Computed values

Compound & Symmetry & Method & Result \\
\hline
C3S2Cl4 & P21/c & r2SCAN+rVV10 shifted to the HSE06 gap & static index of refraction (electronic only) 1.99; high-frequency dielectric constant ε$_{∞}$ 3.97; RI at 589 nm 2.10; long-wavelength refractive-index anisotropy 0.549; birefringence (λ = 589 nm) 0.655; direct absorption edge (α = 1 μm⁻¹) 2.72 eV \\
CaAl2Se4 & P4/nbm & r2SCAN+rVV10 shifted to the HSE06 gap & static index of refraction (electronic only) 2.35; high-frequency dielectric constant ε$_{∞}$ 5.52; RI at 589 nm 2.46; long-wavelength refractive-index anisotropy 0.102; birefringence (λ = 589 nm) 0.117; constringence 18 \\
FrNaSO$_{4}$ & P2$_{1}$/m, no. 11 & r2SCAN shifted to the HSE06 gap & static index of refraction (electronic only) 1.57; high-frequency dielectric constant ε$_{∞}$ 2.46; RI at 589 nm 1.58; long-wavelength refractive-index anisotropy 0.007; birefringence (λ = 589 nm) 0.007; constringence 75 \\
FrGa(SeO$_{4}$)$_{2}$ & C2/m, no. 12 & r2SCAN shifted to the HSE06 gap & static index of refraction (electronic only) 1.69; high-frequency dielectric constant ε$_{∞}$ 2.85; RI at 589 nm 1.71; long-wavelength refractive-index anisotropy 0.026; birefringence (λ = 589 nm) 0.026; constringence 51 \\
Cs$_{4}$RbKBi$_{2}$ & P-6m2, no. 187 & r2SCAN+rVV10 shifted to the HSE06 gap & static index of refraction (electronic only) 2.74; high-frequency dielectric constant ε$_{∞}$ 7.50; RI at 589 nm 1.84; long-wavelength refractive-index anisotropy 0.103; birefringence (λ = 589 nm) 1.060; direct absorption edge (α = 1 μm⁻¹) 0.79 eV \\
C$_{12}$H$_{10}$Li$_{2}$O$_{6}$ & C2/c, no. 15 & r2SCAN+rVV10 shifted to the HSE06 gap & static index of refraction (electronic only) 1.80; high-frequency dielectric constant ε$_{∞}$ 3.24; RI at 589 nm 1.89; long-wavelength refractive-index anisotropy 0.490; birefringence (λ = 589 nm) 0.620; constringence 10 \\
Na$_{3}$CeBr$_{6}$ & R3, no. 146 & r2SCAN+U shifted to the HSE06 gap & static index of refraction (electronic only) 1.63; high-frequency dielectric constant ε$_{∞}$ 2.66; RI at 589 nm 1.65; long-wavelength refractive-index anisotropy 0.002; birefringence (λ = 589 nm) 0.002; constringence 50 \\
Li$_{2}$AgTcF$_{8}$ & Cmmm, no. 65 & r2SCAN shifted to the HSE06 gap & static index of refraction (electronic only) 1.78; high-frequency dielectric constant ε$_{∞}$ 3.17; RI at 589 nm 2.05; long-wavelength refractive-index anisotropy 0.366; birefringence (λ = 589 nm) 0.832; direct absorption edge (α = 1 μm⁻¹) 2.22 eV \\
InGaSeS2 & Cmc21 & r2SCAN+rVV10 shifted to the HSE06 gap & static index of refraction (electronic only) 2.56; high-frequency dielectric constant ε$_{∞}$ 6.55; RI at 589 nm 2.75; long-wavelength refractive-index anisotropy 0.095; birefringence (λ = 589 nm) 0.092; direct absorption edge (α = 1 μm⁻¹) 2.59 eV \\
C$_{15}$H$_{16}$O$_{4}$ & P2$_{1}$, no. 4 & r2SCAN+rVV10 shifted to the HSE06 gap & static index of refraction (electronic only) 1.68; high-frequency dielectric constant ε$_{∞}$ 2.82; RI at 589 nm 1.71; long-wavelength refractive-index anisotropy 0.054; birefringence (λ = 589 nm) 0.059; constringence 31 \\
RbTlAgF$_{6}$ & C2, no. 5 & r2SCAN shifted to the HSE06 gap & static index of refraction (electronic only) 1.51; high-frequency dielectric constant ε$_{∞}$ 2.29; RI at 589 nm 1.54; long-wavelength refractive-index anisotropy 0.115; birefringence (λ = 589 nm) 0.134; constringence 28 \\
InTa$_{7}$O$_{19}$ & P-6c2, no. 188 & r2SCAN shifted to the HSE06 gap & static index of refraction (electronic only) 2.17; high-frequency dielectric constant ε$_{∞}$ 4.73; RI at 589 nm 2.24; long-wavelength refractive-index anisotropy 0.032; birefringence (λ = 589 nm) 0.040; constringence 26 \\